Calculated properties

r2SCAN meta-GGA gives Pb_Hf in hafnium(IV) oxide (Pca21) (remark: this charge state isn't settled) a nearest-neighbour Pb–O distance, charge state +2 of 2.06 Å, a Pb dopant offset from the lattice site at q = +2 of 0.14 Å, a nearest-neighbour Pb–O distance, charge state +1 of 2.09 Å and a Pb dopant offset from the lattice site at q = +1 of 0.05 Å.